{"formula": "Nb8C3N5", "sg": "Amm2", "case": "substitutional B impurity at the C site (site 2 of 3), 1 in 6", "xc": "PBEsol", "substitution energy E_sub [eV]": 1.32}
{"formula": "Cu4RhNb", "sg": "F-43m", "case": "substitutional Ir impurity at the Rh site, 1 in 4", "xc": "MACE-MPA-0 (machine-learned potential)", "substitution energy E_sub [eV]": -0.01}
{"formula": "ZrMg2O4", "sg": "I41/amd", "case": "substitutional Na impurity at the Mg site, 1 in 8", "xc": "PBEsol", "substitution energy E_sub [eV]": 4.63}
{"formula": "HfSe3", "sg": "P21/m", "case": "substitutional Pb impurity at the Se site (site 2 of 3), 1 in 24", "xc": "r²SCAN+rVV10", "substitution energy E_sub [eV]": 0.21}
{"formula": "4Hb-TaSe2", "sg": "P63/mmc", "case": "S substituting for Se (site 2 of 2), 1 in 32", "xc": "MACE-MPA-0 (machine-learned potential)", "remark": "doubtful: it includes the strain energy of another functional's geometry", "substitution energy E_sub [eV]": -0.22}
{"formula": "HfSi2", "sg": "C2/c", "case": "substitutional Sn impurity at the Si site (next to 4 Hf and 4 Si), 1 in 20", "xc": "r2SCAN", "substitution energy E_sub [eV]": 0.90}
{"formula": "TaHf2S5Te", "sg": "P3m1", "case": "substitutional Cl impurity at the S site (site 4 of 5), 1 in 20", "xc": "r2SCAN", "remark": "doubtful: it includes the strain energy of another functional's geometry", "substitution energy E_sub [eV]": 0.08}
{"formula": "Ga3InSe3S", "case": "substitutional Zn impurity at the Ga site (next to 1 In, 1 S and 2 Se) in a sheet, 1 in 12", "xc": "MACE-MPA-0 (machine-learned potential)", "substitution energy E_sub [eV]": 0.12}
{"formula": "Pb4SnS5", "sg": "C2/m", "case": "As substituting for S (next to 5 Pb and 1 Sn), 1 in 15", "xc": "PBEsol", "remark": "doubtful", "substitution energy E_sub [eV]": 1.15}
{"formula": "tetragonal TiSrO3", "case": "substitutional Ba impurity at the Sr site, 1 in 8", "xc": "WC", "remark": "doubtful: it includes the strain energy of another functional's geometry", "substitution energy E_sub [eV]": 0.26}
{"formula": "RbGeF2Cl", "sg": "P21/m", "case": "substitutional Br impurity at the Cl site, 1 in 6", "xc": "PBEsol", "substitution energy E_sub [eV]": 0.35}
{"formula": "TaHfSSe3", "sg": "P3m1", "case": "substitutional Br impurity at the S site, 1 in 4", "xc": "rVV10", "substitution energy E_sub [eV]": -0.35}